Calculated properties

## monoclinic CaNdNiTaO6 in Pc
HSE06, on the structure from r²SCAN+U results
ε_inf: 4.29

## monoclinic ThHf2O6 in C2/m
HSE06 results
ε_inf: 3.79
lowest zone-centre optical mode frequency: 95 cm-1
top of the phonon spectrum at Γ with the LO–TO correction applied: 734 cm-1